compound	space group	case	theory	remark	formation enthalpy [eV atom⁻¹]	experiment
Ag2SnS2Te	Cmc2_1	-	MACE-MPA-0 (machine-learned potential)	-	-0.21	-
Na4Ga3Ge	Pmm2	-	MS0	doubtful: it includes the strain energy of another functional's geometry	0.01	-
CdHg3S2TeSe	Imm2	Imm2 atomic arrangement with 50% mixed pairs	r2SCAN	doubtful	-0.31	-
Mg2Ni	Fm-3m	-	revTPSS	doubtful: it includes the strain energy of another functional's geometry	0.18	Mg2Ni (hexagonal, P6222): formation enthalpy = -12.4 kcal/mol (298 K)
TaNb3Pt2Si4	Cm	-	PBEsol	-	-0.77	-
Sc3AsS	P2_1/m	-	PBEsol	-	-1.41	-
Sc2AlSi2	Immm	-	r2SCAN	-	-0.74	-
InAl2	P-3m1	-	PBEsol	-	0.13	-
V2Mn3Al	P4/mmm	-	vdW-DF-C09	doubtful: it includes the strain energy of another functional's geometry	-0.12	-
Ni3Ag	Pm-3m	-	OFR2	-	0.24	-
MgPtSi	Pnma	-	TM	-	-0.70	-
KAgC2N2	R-3m	-	PBEsol	-	0.05	KAgC2N2 (P-31c): formation enthalpy = -16.3 kJ/mol, or -0.0282 eV/atom (298.15 K)
hexagonal TaB2	-	-	vdW-DF-C09	-	-0.76	formation enthalpy = -209.2 kJ/mol (hexagonal, 298 K)
LaOs2Ga2C	P4/mmm	-	PET-OMAD-S (machine-learned potential)	-	-0.27	-
Y3Rh2AuIn3	P-62m	-	r2SCAN	-	-0.84	-
K3NaAg2SbBi	Imm2	-	HSE06	-	-0.41	-
In3GaP2Sb2	Pm	-	SevenNet-l3i5 (machine-learned potential)	-	-0.12	-
Rb2LiNF6	Fm-3m	-	HSE06	-	-1.45	-
Pt2AgIn4	R-3m	-	MACE-MPA-0 (machine-learned potential)	-	-0.36	-
Sr3TiSiO7	I4mm	-	HSE06	-	-3.03	-
RbBaRhF6	F-43m	-	HSE06	-	-2.86	-
Hg3SiS2F6	P-3m1	-	MS0	doubtful: it includes the strain energy of another functional's geometry	-1.77	-
Pb8Cd2SeS5Te4	Cm	-	r2SCAN	-	-0.58	-
Hf2TiGe2	P4/mbm	-	PBEsol	-	-0.76	-
AlTa2W8	C2/m	-	SOGGA11	doubtful: it includes the strain energy of another functional's geometry	-0.01	-
Co4LiGaGe2	P4/mmm	-	PBEsol	-	-0.26	-
ordered Ga0.5Al0.5Ni	Fm-3m	-	r2SCAN	-	-0.54	-
Ti4ReSe8	C2/m	-	PBEsol	-	-0.98	-
WNbSeTe3	P3m1	-	r2SCAN+rVV10	-	-0.38	-
LiKPb2Cl6	R3	-	SevenNet-l3i5 (machine-learned potential)	-	-1.47	-
VTa5C6	C2/m	-	LDA	doubtful: it includes the strain energy of another functional's geometry	-0.68	-
ScTiTa2O8	P2	-	mBEEF	doubtful: it includes the strain energy of another functional's geometry	-3.25	-